Calculated properties

formula & space group & theory & remark & net magnetic moment [μB/atom] \\
\hline
AlB$_{4}$C$_{6}$N$_{2}$ & Amm2, orthorhombic & DFT-r2SCAN & - & 0.00 \\
Os$_{2}$Be$_{2}$AlSiH & P1, triclinic & DFT-r2SCAN & - & 0.00 \\
ordered W$_{0.8}$Mo$_{0.2}$ & I4/mmm, tetragonal & DFT-r2SCAN & - & 0.00 \\
Ti$_{2}$InN & P$\bar{3}$m1, trigonal & DFT-r2SCAN & the magnetic order is undecided & 0.00 \\
defect chalcopyrite CdIn$_{2}$Te$_{4}$ & - & r2SCAN+rVV10 & - & 0.00 \\
KNbO$_{3}$ & P4mm, tetragonal & r2SCAN+rVV10 & - & 0.00 \\
Ti$_{2}$Mo$_{2}$ZnC$_{3}$ & P6$_{3}$/mmc, hexagonal & DFT-r2SCAN & - & 0.00 \\
GeSi8C9 & P3m1 & HSE06+D3 & - & 0.00 \\
Rb$_{2}$TiSi$_{3}$O$_{9}$ & P6$_{3}$/m, hexagonal & DFT-r2SCAN & - & 0.00 \\
Hf$_{2}$Co & Fd$\bar{3}$m, cubic & DFT-r2SCAN & - & 0.00 \\
Sr2NiRuO6 & P4/mbm & DFT-r2SCAN & the magnetic order is undecided & 0.38 \\
Lu$_{2}$Y$_{5}$N$_{6}$F$_{2}$ & R$\bar{3}$m, rhombohedral & r2SCAN+rVV10 & - & 0.00 \\
ordered Hg$_{0.5}$Cd$_{0.5}$P$_{2}$ & P2$_{1}$/c, monoclinic & r2SCAN+rVV10 & - & 0.00 \\
Rb2Sr2TiNb2O10 & Ccc2 & DFT-r2SCAN & - & 0.00 \\
Y$_{4}$Bi$_{4}$PdSn$_{7}$O$_{28}$ & P1, triclinic & r2SCANh & - & 0.00 \\
Hf$_{5}$Rh$_{2}$B$_{12}$ & R$\bar{3}$m, rhombohedral & DFT-r2SCAN & - & 0.00 \\
WIr7 & Fm-3m & DFT-r2SCAN & - & 0.00 \\
InAlO3 & C2/m & DFT-PBEsol & - & 0.00 \\
GeSiSe3 & P21/c & r2SCAN+D4 & - & 0.00 \\
Cr$_{9}$Si$_{2}$O$_{15}$(CH$_{3}$)$_{2}$(BO$_{3}$) & P$\bar{1}$, triclinic & r2SCAN+U+rVV10 & - & 0.00 \\
Sc$_{4}$Zr$_{2}$C$_{5}$ & C2/m, monoclinic & DFT-r2SCAN & - & 0.00 \\
NaCaLa$_{3}$O$_{6}$ & R$\bar{3}$c, rhombohedral & DFT-r2SCAN & - & 0.00 \\
Rh$_{4}$Al$_{3}$Sn$_{2}$ & I4/mmm, tetragonal & DFT-r2SCAN & - & 0.00 \\
Ge$_{3}$P$_{2}$Se$_{3}$ & R3m, rhombohedral & r2SCAN+D4 & - & 0.00 \\